| Formula | Space group | Case | Method | Remark | Mean electron effective mass [electron masses] |
|---|---|---|---|---|---|
| barium titanium tin oxide Ba2TiSnO6 | P4/mmm | -2.4% (100) biaxial strain | PBE | doubtful | 0.70 |
| Sb3AsSe3 | R3m | uniaxially strained by +1.2% along [1-100] | PBE+D3(BJ) | doubtful | 0.94 |
| InAlPAs | Pmm2 | +2% uniaxial strain along [100] | MS2 | - | 0.30 |
| NaHTeO4 | P21/c | - | r2SCAN | - | 0.56 |
| Al4AsSb3 | Cm | +0.75% (010) biaxial strain | PBEsol | - | 0.11 |
| scheelite-type HfGeO4 | - | - | revPBE | doubtful | 0.45 |
| Ga2In4Se5S | - | free-standing 2D crystal, isotropic in-plane strain of +0.75% | PBE+D3 | - | 0.19 |
| Cd2PI | R3m | - | RPBE | doubtful: the gap is so narrow that the bands may be inverted | 0.08 |
| GeMoN2F4 | Amm2 | - | GLLB-SC | doubtful | 4.18 |
| cesium lead magnesium bromide Cs2PbMgBr6 | P4/mmm | - | PBEsol | - | 0.42 |
| HfSiO4 | R-3m | -0.75% biaxial strain in the (0001) plane | r2SCAN | - | 0.65 |
| tungsten molybdenum sulfide WMoS4 | C2/m | - | GFN1-xTB (tight binding) | - | 0.78 |
| K2NiF4-type SnSr2O4 | I4/mmm | +2.4% (100) biaxial strain | PBEsol | - | 0.34 |
| NaPSSe | R3m | - | revPBE+D3(BJ) | - | 0.19 |
| ZnMgSi2O6 | C2/c | applied [100]–[010] shear of +1.5% | PBEsol | - | 0.45 |
| Al2SbAs | F-43m | - | PBEsol | - | 0.09 |